Simulation summary

crystal, system, theory, remark, onset of the O K-edge absorption (where the cross-section reaches 0.25 Mb) [eV], centroid of the O K-edge absorption (over 528 to 548 eV) [eV], peak energy of the O K-edge absorption (1st of 3 peaks) [eV], peak energy of the O K-edge absorption (2nd of 3 peaks) [eV], peak energy of the O K-edge absorption (3rd of 3 peaks) [eV]
low-density amorphous InGaZnO₄ (4.75 g/cm³), "O atom (of a hydroxyl; neighbours Ga at 1.81 Å (which has 4 O), Zn at 1.96 Å (4 O); H at 1.034 Å; 1.03 Å from the defect) at interstitial H (charge +1; as a hydroxyl; nearest metals Ga at 2.2 Å, Zn at 2.3 Å, Zn at 2.4 Å, In at 3.1 Å and Ga at 3.1 Å), broadened by 1 eV, energy scale aligned to the experimental peak of ZnO", LAK with a full core hole on r²SCAN geometries, such values missed their lab check; a learned potential made the glass; includes a lasting rearrangement of the glass, 533.09, 539.56, 536.3, 537.6, 540.3